crystal, symmetry, case, theory, work function [eV]
AlU2 (11-20), P6/mmm, -, r2SCAN, 3.9
PdNi2Hf2 (100), P4/mbm, no spin, r2SCAN, 4.3
Sn2Y (101), Cmcm, -, r2SCAN, 3.8
Al3ZnHf2 (11-23), R-3m, -, r2SCAN, 4.1